Calculated properties

Hf3Zr3CoGa2 in P-62m; r2SCAN; net magnetic moment μ 0.10 μ_B/atom
TlPb2PuBr8 in P2/m; r2SCAN+rVV10; net magnetic moment μ 0.42 μ_B/atom
CaLaPuN3 in P21/m; r2SCAN; net magnetic moment μ 0.67 μ_B/atom
Ac4NiAl3O12 in I4/mmm; r2SCAN+U; net magnetic moment μ 0.00 μ_B/atom
Pb2Cu10O4(SeO3)4Cl7 in Cm; r2SCAN+rVV10; net magnetic moment μ 0.08 μ_B/atom
K6MnF12 in R-3; r2SCAN+U; net magnetic moment μ 0.26 μ_B/atom
La2Co5B4 in Fmmm; r2SCAN; net magnetic moment μ 0.06 μ_B/atom
CsLiMoBr6 in C2; r2SCAN+U+rVV10; net magnetic moment μ 0.22 μ_B/atom
Na3PuI6 in C2; r2SCAN+U; net magnetic moment μ 0.50 μ_B/atom
V2Zn in P21/m; r2SCAN; net magnetic moment μ 0.41 μ_B/atom
C4H6CuN6Na2O4 in P2/c; r2SCAN+rVV10; net magnetic moment μ 0.00 μ_B/atom
MnTiTeO6 in P-31c; r2SCAN+U; net magnetic moment μ 0.00 μ_B/atom